Calculated properties

HSE06 on r²SCAN+rVV10 geometries gives B1-phase AlN with Mg occupying 25% and Hf occupying 25% of cation sites (fully relaxed, single Al24Mg12Hf12N48 SQS) (remark: not checked against measurements) a valence band edge relative to the wurtzite VBM, with levels aligned at the anions of -0.07 eV and a conduction band minimum relative to that of the wurtzite phase, anion-aligned of -0.55 eV.